Calculated properties

r2SCAN predicts that diffusion of interstitial Cl in Ti₂AlN (P6₃/mmc) (barrier-top configuration for diffusion confined to the (001) plane, Cl bonded to 3 Al, 3 Ti, 1 N) has a shortest Cl-Al distance of 2.28 Å, a shortest Cl-Ti distance of 2.34 Å, a shortest Cl-N distance of 2.80 Å, a distance of Cl from the nearest ideal Al site of 1.79 Å and a length of Cl's hop of 2.98 Å.